Simulation summary

r²SCAN+rVV10 predicts that tetragonal PbTi0.667Zr0.333O3 with a 180° domain wall parallel to (100) (180-site random alloy, single realization) (remark: not checked against measurements; the walls aren't all flat; the path didn't fully converge) has a mean domain-wall motion barrier (rigid planar wall, one step) of 50 mJ/m².
r²SCAN predicts that a Zn atom (bonded to 4 O at 1.91 to 2.13 Å) in amorphous indium zinc oxide with an atomic In:Zn ratio of 2:1 (quenched, defect-free, sample ID 2) (remark: such values missed their lab check; a learned potential made the glass) has a ⁶⁷Zn quadrupole coupling constant (C_Q) of 24.7 MHz and an asymmetry η_Q of the quadrupole coupling tensor of 0.67.
RPBE//r²SCAN+rVV10 gives the reaction C6H6N* + H2 → aniline + H* at a full inhibitor layer of aniline (bound by aniline → C6H6N* + ½ H2; 1.9 per nm²) on Ru (0001), bare (A = 1.57 nm² per cell) (remark: r2SCAN+rVV10 missed its lab check on layers' densities and losses) a ΔE‡ (from the adsorbed state) of 0.32 eV, an apparent barrier (transition state vs. separated reactants) of 0.28 eV, a final-state energy with products adsorbed, relative to reactants at infinite separation of -0.46 eV, a ΔE_r for non-interacting reactants going to non-interacting products of -0.39 eV and a desorption energy of the gaseous by-product of 0.07 eV.
harmonic transition-state theory on rev-vdW-DF2 gives the reaction of adsorbed NH3 with adsorbed Cl to give adsorbed NH2 and HCl on the Si-terminated hexagonal MoSi2(10-11) surface (remark: this method missed its lab check on barriers; the barrier may be too low, as DFT didn't follow the whole path) a lg(k_f/s⁻¹) at 200 °C, site-normalised, unit coverages of -0.5, a lg(k_f/s⁻¹) at 300 °C, site-normalised, unit coverages of 1.9, a lg(k_f/s⁻¹) at 400 °C, site-normalised, unit coverages of 3.6 and a log10 of the reverse rate coefficient in s⁻¹ per surface site at 300 °C, for unit coverages of the reacting species of 6.4.
r²SCAN-D4/SMD//B3LYP-D4 with no outer waters gives the aqueous conversion of [Co(C2H4NO2)(OH)(H2O)3] (octahedral, quartet, ligand bound by 1 amine N and 1 carboxyl O) to [Co(C2H4NO2)(OH)(H2O)] (tetrahedral, quartet, ligand bound by 1 amine N and 1 carboxyl O) (balanced by liquid water; ligand, in any protonation state: glycinate) (remark: not checked against measurements) a standard Gibbs energy difference (products − reactants) at 25 °C of 1.3 kJ mol⁻¹.
RPBE gives Cu occupying Co sites at the coincidence-lattice interface of B20-structured CoSi(001) against Ti-terminated TiN(111) (interfacial solute density of one atom per 1.15 nm², 6:15 surface cells in coincidence at 0°, TiN side strained by 1.5% and -2.4%) (remark: the same calculation in r2SCAN missed its lab check; an idealized interface, with no sites tried inside the TiN; the interface was relaxed in a higher electronic state; the conductor would break within itself first) a Δ(2γ_int) per solute atom in the Rice-Wang model, solute on the TiN fracture surface (negative = embrittling) of 0.70 eV.
r²SCAN ΔSCF on r²SCAN+rVV10 geometries gives an N atom (in C10H31N5Ta; bonded to 2 C and Ta; one of 4 alike) of reacted Ta(NMe2)5 (turned into C10H31N5Ta (with H from the slab, on O)) on amorphous Al2O3 surface at a coverage of 7.2 OH per nm² (at a coverage of 0.45/nm²) (remark: its lab check passed, but had no case like this; one small patch, and a learned potential made the glass; the surface is metastable, as it has a lower form; other products may be lower) a N 1s binding energy (referenced to the vacuum level of the adsorbate-free surface, calibrated to one measured line) of 402.90 eV.
HSE06 gives As on the O site (AsO) in ferroelectric LiNbO3 [R3c] (remark: the host's gap is unsure; not checked against measurements) a (+3/+1) transition level above the valence band of 3.56 eV, a (+3/+1) transition level below the conduction band of 1.67 eV, a (+1/-1) transition level above the valence band of 4.00 eV and a (+1/-1) transition level below the conduction band of 1.23 eV.
r²SCAN-D4//PBE0-D3(BJ) predicts that the gas-phase reaction [GaCl2(NH2)]2 → 2 GaCl2(NH2) (remark: not checked against measurements) has a dissociation enthalpy at 298 K of 230.2 kJ mol⁻¹.
r²SCAN predicts that Sr on the C site (SrC) in 3C-SiC (q = +4) (remark: rough, as an atom is too loosely held to be harmonic) has a Sr–Si bond-stretching force constant (4 nearest Si neighbours) of 7.6 eV/Å².
binary-encounter-Bethe (BEB) theory on Hartree-Fock orbitals with an ωB97M-V threshold predicts that gaseous Mg(OEt) (name: ethoxomagnesium) (remark: not checked against measurements) has a Maxwell-averaged electron ionisation rate coefficient ⟨σv⟩ at T_e = 2 eV of 8.9e-16 m³/s, a Maxwell-averaged electron ionisation rate coefficient ⟨σv⟩ at T_e = 3 eV of 4.5e-15 m³/s, a Maxwell-averaged electron ionisation rate coefficient ⟨σv⟩ at T_e = 5 eV of 2.1e-14 m³/s and a Maxwell-averaged electron ionisation rate coefficient ⟨σv⟩ at T_e = 10 eV of 8.5e-14 m³/s.
optB88-vdW//rev-vdW-DF2 predicts that breakdown of CCHCC already adsorbed on molybdenum (110) into CHC* and C2* (remark: the same calculation in rev-vdW-DF2 missed its lab check) has an E_TS − E_IS, with the adsorbed reactant as initial state of 0.34 eV.
r²SCAN ΔSCF on r²SCAN+rVV10 geometries predicts that a surface Ge atom (bonded to H and 2 Ge, and to C of the adsorbate; 0.1 Å above the adsorbate-free surface's top heavy atom) beside reacted hexafluorobutadiene (inserted into a surface Ge-Si bond) on hydrogen-passivated Si0.5Ge0.5(100)-2×1 surface (one H on each dimer atom) (at a coverage of 0.82/nm²) (remark: its lab check passed, but had no case like this; one random arrangement of the alloy; a 3p hole stands in for the 3d one; other products may be lower) has a Ge 3d5/2 binding energy (referenced to the vacuum level of the adsorbate-free surface, calibrated to one measured line) of 34.09 eV, a ΔBE(Ge 3d5/2) vs. the substrate peak of 0.46 eV, a Ge 3d5/2 core-level shift excluding final-state screening, relative to the same line of the substrate of 0.18 eV and a core-hole screening contribution to the Ge 3d5/2 BE shift relative to the substrate signal of 0.28 eV.
DD-PBE0 gives O-site N in amorphous Ga-Zn mixed oxide ([Ga]:[Zn] = 1:2) (parent site O, CN = 4: Ga 1.87 Å, Zn 1.99 Å, Zn 2.20 Å, Zn 2.21 Å, Fermi level: CBM, references: ½N2, ½O2) (remark: a learned potential made the glass; not checked against measurements, and a related check on crystals missed; a single hole may be bound too weakly; one site in one model) a ΔE_f (charge 0) of 4.24 eV.
PBEsol + Boltzmann transport with a constant mean free path predicts that LaCoSi3 [I4mm] (at the r2SCAN equilibrium geometry) (remark: the same calculation in r2SCAN missed its lab check) has a n_H(295 K) from the magnitude of the mean Hall coefficient of 9.05 ×10²² cm⁻³ and a Hall mobility per nm of mean free path at 295 K of 0.387 cm²/Vs.
rev-vdW-DF2//r²SCAN+rVV10 predicts that the etch reaction Rh(s) + 2 Hacac(g) → Rh(acac)2(g) + H2(g) of bulk Rh [Fm-3m] (remark: only r2SCAN+rVV10 has a lab check's verdict) has a net reaction energy per atom removed of 2.04 eV.
r²SCAN predicts that InGaZnO4 (R3m) with Sc on 25% of the In sites (3.1×10²¹ cm⁻³) (crystal with Ga and Zn in separate layers, periodic array of neutral dopants, at the undoped r2SCAN lattice, no spin-orbit coupling) (remark: not checked against measurements) has an electron–dopant scattering potential (rms matrix element × cell volume) for states 1.12 Å⁻¹ apart and 2.69 eV from the band edge of 9 eV Å³.
r²SCAN with semicore states predicts that a Zn atom (bonded to 4 O at 1.94 to 2.00 Å) in amorphous In-Zn oxide (In:Zn = 1:1) (defect-free, quenched sample 2) (remark: such values missed their lab check; a learned potential made the glass; the sign means little, as η is near 1) has a ⁶⁷Zn quadrupole coupling constant (C_Q) of -17.6 MHz.
HSE06 on r²SCAN geometries gives an O atom (bonded to 2 In and 1 Zn; 3.77 Å from the defect) at interstitial H (charge +1; as a hydroxyl; nearest metals Zn at 2.2 Å, In at 2.5 Å, In at 2.6 Å, Ga at 2.6 Å and In at 2.7 Å) in amorphous InGaZnO4 (a-InGaZnO4) (remark: such values missed their lab check; a learned potential made the glass) a ¹⁷O quadrupolar coupling constant C_Q of 3.58 MHz.
r²SCAN ΔSCF predicts that the P-Hf pair (PSi–HfSi) in α-quartz SiO2 [P3_221] (charge +1, atom: O with 1 P at 1.51 Å and 1 Hf at 2.00 Å, 1.5 Å from the defect) (remark: such values missed their lab check) has a change in oxygen 1s binding energy from its perfect-crystal value of 1.64 eV, an O 1s BE shift due to initial-state effects, relative to the perfect lattice of 1.94 eV and a final-state relaxation contribution to the O 1s BE shift from the perfect-lattice value of -0.30 eV.
r²SCAN gives an O atom (bonded to 1 In, 1 Ga and 2 Zn; 3.67 Å from the defect) at an O vacancy holding one H (charge -1; as H on metal; the missing O was bonded to 1 Ga and 2 Zn; nearest metals Zn at 1.6 Å, Ga at 1.6 Å, Zn at 2.2 Å, Zn at 2.6 Å and In at 3.3 Å) in amorphous In-Ga-Zn-O (In:Ga:Zn = 2:1:1) (remark: not checked against measurements; a learned potential made the glass; the structure isn't a minimum in HSE06; it may ionize in a larger cell; metals trap two of the electrons, and in HSE06 such forms are almost never as stable as charge +1; without the cell's charged background, about 0.2 eV higher per unit of positive charge; with the core hole its sign may differ) a ΔE_B(O 1s, initial state) with respect to the pristine-film O average of 0.04 eV and an initial-state O 1s core-level binding energy shift relative to the same atom in the defect-free structure of -0.40 eV.
r²SCAN+rVV10 predicts that RP Sr4Ti3O10 ((001) film at +3% biaxial strain, space group Aea2, the ideal Ruddlesden-Popper cell's axes a ≤ b) (remark: not checked against measurements; the Ruddlesden-Popper cell can't hold tilts that may lower it) has an average Ti polar off-centering along a of 0.121 Å, a mean Ti polar displacement along the b axis of 0.121 Å and an avg. Ti polar shift ∥ c of 0.000 Å.
r²SCAN gives an O vacancy with added N near the interface of amorphous Al2O3 on amorphous InGaZnO4 (1.6 Å into the amorphous InGaZnO4 from interface 2) (remark: one site in one model; shallow levels aren't counted; includes a wider rearrangement of the stack) a stable charge state at the a-InGaZnO4 VBM of 4 e and a stable charge state with the Fermi level at the conduction band minimum of a-InGaZnO4 of -1 e.
rev-vdW-DF2 gives As on Se's site in free-standing monolayer 2H-WSe2 (remark: depends on the cell's size; a carrier spreads over the cell; such values missed their lab check) a (0/-1) acceptor level above the valence band of 0.44 eV, a (0/-1) acceptor level below the conduction band of 1.16 eV and an ε(0/-1) vs. vacuum of -4.87 eV.